First-principles data

| crystal | symmetry | case | method | remark | E_surf [J/m²] |
|---|---|---|---|---|---|
| Zn2Fe(110) surface | I4/mmm, no. 139 | thickness t = 9.1 Å | GGA-PBEsol | - | 1.67 |
| Nb7Rh6 | R-3m | (10-11) surface, 8.9 Å film | GGA-PBEsol | - | 2.77 |
| Ni3Sb2As2(010) surface | P2_1/c, no. 14 | thickness t = 9.5 Å | r²SCAN+rVV10 | - | 1.04 |
| BiSc2Se(11-20) surface | R3m, no. 160 | thickness t = 7.8 Å | r²SCAN | - | 0.82 |
| SrTe(10-10) surface | P6_3/mmc, no. 194 | thickness t = 15.9 Å | HSE | - | 0.46 |
| MoAl2O6(001) surface | P4_2/mnm, no. 136 | thickness t = 8.6 Å | WC | doubtful: it includes the strain energy of another functional's geometry | 1.58 |
| PdPtSi2(010) surface | P2_1/m, no. 11 | thickness t = 5.3 Å | LDA | doubtful: it includes the strain energy of another functional's geometry | 1.84 |
| Pd3Eu(111) surface | Pm-3m, no. 221 | thickness t = 4.7 Å | HSE | doubtful: it includes the strain energy of another functional's geometry | 1.04 |